{"formula": "Y₂ScAlN₄", "sg": "C2/m, monoclinic", "case": "(010) facet, film thickness 4.9 Å", "xc": "PBEsol", "theoretical bandgap [eV]": 0.55}
{"formula": "aragonite CaCO₃", "sg": "Pnma, orthorhombic", "case": "(001) facet, film thickness 15.9 Å", "xc": "HSE06", "E_vac − E_CBM [eV]": 0.68}
{"formula": "Pu₂Ir₃Rh₃B₄", "sg": "P6/mmm, hexagonal", "xc": "PBEsol", "electronic density of states near the Fermi level (within about 0.4 eV) [states/eV per atom]": 1.061, "spin polarization ratio near the Fermi energy [%]": 74.47, "maximum site-projected spin moment [μB]": 4.827}
{"formula": "Y₂Pt₄Al₃Ge", "sg": "P4̄m2, tetragonal", "case": "Geᵢ× center, supercell of 30 atoms", "xc": "r²SCAN", "largest displacement of a host atom [Å]": 0.545}
{"formula": "Y3Ag2Si4", "sg": "C2/m", "case": "(010) surface, 6.3 Å film", "xc": "HSE12s+SOC", "theoretical bandgap [eV]": 0.00}
{"formula": "LuNbO₄", "sg": "C2/m, monoclinic", "case": "(001) facet, film thickness 13.5 Å", "xc": "r²SCAN", "ionization potential (IP) [eV]": 7.69}
{"formula": "Y3Ge5", "sg": "P-62c", "case": "Lu substituting for Y, 1 in 12", "xc": "r²SCAN", "unit-cell parameter a [Å]": 6.894, "unit-cell parameter c [Å]": 8.312, "mean dopant–neighbour distance over the 10 closest atoms [Å]": 3.086, "relative change in volume per atom [%]": -0.499}
{"formula": "CoNiInSb", "sg": "P2₁, monoclinic", "case": "(100) facet, film thickness 14.6 Å", "xc": "PBEsol", "surface energy σ [J/m²]": 0.76}
{"formula": "Ti₄VFe₅", "sg": "P4/mmm, tetragonal", "xc": "PBEsol", "bulk modulus K [GPa]": 215}
{"formula": "La₂CoMnO₆", "sg": "R3̄, rhombohedral", "case": "(112̄0) facet, film thickness 10.9 Å", "xc": "r²SCAN", "net spin moment [μ_B/atom]": 0.60}
{"formula": "La₂YLuO₆", "sg": "R3, rhombohedral", "xc": "r²SCAN", "bulk modulus K [GPa]": 131}
{"formula": "NiCN₂", "sg": "Cmcm, orthorhombic", "case": "C_N× center, supercell of 32 atoms", "xc": "B3LYP", "maximum site-projected spin moment [μB]": 1.555}
{"formula": "Ag₂InBSe₄", "sg": "I4̄, tetragonal", "xc": "PET-OMat-S (machine-learned potential)", "single-crystal elastic constant C44 [GPa]": 21.13, "ν_H": 0.354, "longitudinal sound velocity v_l (polycrystalline) [km/s]": 3.690, "aggregate shear-wave velocity V_S [km/s]": 1.756, "Debye temperature (elastic) [K]": 203.4}
{"formula": "Sr₂CdAs₂", "sg": "Cmc2₁, orthorhombic", "xc": "HSE06", "theoretical width of the largest electronic gap close to E_F [eV]": 1.211, "theoretical electronic gap between occupied and empty levels [eV]": 1.211}
{"formula": "CsBiSe2", "sg": "R-3m", "xc": "DD-RSH-CAM", "theoretical width of the largest electronic gap close to E_F [eV]": 1.684, "theoretical electronic gap between occupied and empty levels [eV]": 1.684}
{"formula": "Ta₂WMoO₁₁", "sg": "R3m, rhombohedral", "case": "freestanding sheet, 1-layer", "xc": "optB88-vdW", "remark": "doubtful", "ionization potential (IP) [eV]": 8.79}
{"formula": "As₂OSeS", "sg": "C2/m, monoclinic", "xc": "PBEsol+D3(BJ)", "remark": "doubtful: it includes the strain energy of another functional's geometry", "alloy formation enthalpy from the C2/m parent compounds As₂OS₂ and As₂OSe₂ [meV atom⁻¹]": -0.068}
{"formula": "Sc₈Te", "sg": "P6̄2m, hexagonal", "case": "(101̄0) facet, film thickness 14.5 Å", "xc": "LDA", "theoretical bandgap [eV]": 0.00}
{"formula": "Sc₂Sb", "sg": "P4/nmm, tetragonal", "case": "(101) facet, film thickness 14.7 Å", "xc": "r2SCAN+SOC", "electronic density of states near the Fermi level (within about 0.2 eV) [states/eV per atom]": 1.149}
{"formula": "KBaVF₆", "sg": "P3m1, trigonal", "xc": "PBEsol+SOC", "maximum site-projected spin moment [μB]": 1.817, "maximum absolute m_orb over all atomic sites [μB]": 0.032}
{"formula": "La₃PdAl₃Si₂", "sg": "P31m, trigonal", "case": "Sn_Si center, 1/12 substitution", "xc": "r²SCAN", "unit-cell parameter a [Å]": 7.256, "unit-cell parameter c [Å]": 4.455, "mean dopant–neighbour distance over the 9 closest atoms [Å]": 3.130, "relative change in volume per atom [%]": 1.057}
{"formula": "LaBi2Sn3O6Br3", "sg": "Cm", "xc": "r²SCAN", "average volume per atom [Å^3/atom]": 20.1}
{"formula": "LaRh₂CoGa₄", "sg": "R3̄m, rhombohedral", "case": "(112̄0) facet, film thickness 8.3 Å", "xc": "r²SCAN", "surface energy σ [J/m²]": 1.41}
{"formula": "La₄SnAsS₂", "sg": "P2/m, monoclinic", "case": "P_As center, 1/4 substitution", "xc": "LDA", "remark": "doubtful: it includes the strain energy of another functional's geometry", "substitution energy [eV]": 0.00}